Computed values

Crystal	System	Method	Remark	Reaction enthalpy for bond cleavage at 298 K [kJ mol⁻¹]	ΔS_rxn at 298 K and 1 bar [J/(mol K)]
the gas-phase reaction Y(dmamp)3 → Y(dmamp)2 + dmamp	dmamp: 1-dimethylamino-2-methyl-2-propoxo	PBE0-D3(BJ)	not checked against measurements; the functionals disagree widely	500.1	229
gas-phase reaction B(OH)3 → B(OH)2 + OH	-	PBE0-D3(BJ)	not checked against measurements	596.8	167